Simulation summary

Within DFT-r2SCAN, IrRu8 (space group I4/mmm) is found to have a density of states N(E) averaged over approximately E_F ± 0.4 eV of 1.000 states/eV per atom.
Within r²SCAN+SOC, Sc4SiTe3 (space group P2/c) is found to have a density of states N(E) averaged over approximately E_F ± 0.4 eV of 0.450 states/eV per atom.
Mo2Nb3Ta3 (space group R-3m) was studied in DFT-PBEsol, where its density of states N(E) averaged over approximately E_F ± 0.4 eV equals 1.094 states/eV per atom, its highest phonon frequency at q = 0 for the cell used in the calculation equals 227.7 cm^-1 and its E_mix (ref. Ta3Mo5 and Ta3Nb5, both Im-3m) equals 14.81 meV per atom.
Within DFT-PBEsol, bromine incorporated on the selenium sublattice (site 1 of 2) in AgPd3Se6 (space group R3) (substituted fraction x = 1/24) (remark: doubtful) is found to have a density of states N(E) averaged over approximately E_F ± 0.4 eV of 0.452 states/eV per atom.
Within HSEsol, scandium incorporated on the hafnium sublattice (next to 2 S, 1 Se and 3 Te) in Hf3S2SeTe3 (space group Cm) (substituted fraction x = 1/9) is found to have a density of states N(E) averaged over approximately E_F ± 0.4 eV of 0.122 states/eV per atom.
The neutral carbon interstitial in CaCu12 (space group C2/m) (26-atom host supercell) was studied in BEEF-vdW, where its density of states N(E) averaged over approximately E_F ± 0.4 eV equals 0.332 states/eV per atom.
Within DFT-r2SCAN, I substituting for Te in Sb3Te2 (space group R-3m) (1 in 26) is found to have a density of states N(E) averaged over approximately E_F ± 0.4 eV of 0.472 states/eV per atom.
Within DFT-r2SCAN, a neutral vacancy on the oxygen sublattice (site 2 of 2) in Cr2O8SrY (space group I-4m2) (36-atom host supercell) is found to have a density of states N(E) averaged over approximately E_F ± 0.4 eV of 0.348 states/eV per atom, a spin polarisation of the electronic states near the Fermi level of 96.91 %, a total spin magnetic moment of the cell of 5 μ_B and a maximum atom-resolved spin moment of 2.020 μ_B.